DD-r²SCANH predicts that ordered Hf0.5Zr0.5O2 (P21/m, No. 11) has a calculated E_g^dir of 6.840 eV.
GGA-PBEsol predicts that V (Im-3m, No. 229) (+1.5% axial strain along [111] at fixed cross-section) has a ρλ figure of merit for basal-plane transport of 3.430 10⁻¹⁶ Ω m², a ρλ product along [001] of 3.347 10⁻¹⁶ Ω m², a ΔE vs. the undeformed cell of 2.147 meV per atom and a uniaxial tensile stress (negative in compression) of 3.461 GPa.
HSE gives In3AlP3As (Pmm2, No. 25) an enthalpy of formation of -0.41 eV/atom.
r²SCAN predicts that MgScCu2 (Fm-3m, No. 225) ((111) in-plane biaxial strain of +1%) has a unit-cell edge length a of 6.378 Å, a mass per unit volume of 5.028 g/cm^3, an average distance from each atom to its closest neighbor of 2.729 Å, a d_min(Cu–first shell) of 2.725 Å, a longest Cu–neighbour distance in the first coordination sphere of 2.774 Å and a strain perpendicular to the (111) plane of -0.569 %.
r²SCANh gives ZnGeO3 ilmenite a calculated E_g^dir of 4.255 eV.
SCAN+rVV10 gives Cd2Ga2O5 (R3m, No. 160) (remark: doubtful: the gap is so narrow that the bands may be inverted) a m_h* (harmonic average over directions) of 0.988 m0.
GGA-PBEsol predicts that Y2PdCdAl4 (Amm2, No. 38) has a frequency of the lowest Γ-point optical mode (negative values denote imaginary frequencies) of 92.47 cm^-1, an electron-phonon mass enhancement parameter λ of 0.291 and a mean free path of electrons at room temperature of 7.163 nm.
GGA-PBEsol predicts that La2AlSi2 (Immm, No. 71) has a density of states within about 0.2 eV of the Fermi energy of 0.767 states/eV per atom, a Voigt–Reuss–Hill shear modulus of 48.65 GPa, a Young's modulus (Voigt–Reuss–Hill average) of 120.3 GPa, a Poisson's ratio (Hill) of 0.237, a longitudinal wave velocity of the polycrystalline aggregate of 5.164 km s⁻¹ and a speed of sound (shear waves, polycrystal) of 3.033 km s⁻¹.
r²SCAN gives Hf4ZnC2S (P-6m2, No. 187) (at the lattice parameters of Hf4ZnN2S) a density of states within about 0.2 eV of the Fermi energy of 0.458 states/eV per atom.
vdW-DF-cx predicts that Cd6SSeTe4 (P3m1, No. 156) has a density of states within about 0.4 eV of the Fermi energy of 0.382 states/eV per atom.
GGA-PBEsol gives Mg2C3 (C2/m, No. 12) (+3.6% axial strain along [001] at fixed cross-section) a frequency of the lowest Γ-point optical mode (negative values denote imaginary frequencies) of 228.3 cm^-1.
r²SCAN+rVV10 gives Ag2WS4 (I-42m, No. 121) (+3% axial strain along [100] at fixed cross-section) an average distance from each atom to its closest neighbor of 2.324 Å, a d_min(S–first shell) of 2.237 Å and a longest S–neighbour distance in the first coordination sphere of 2.556 Å.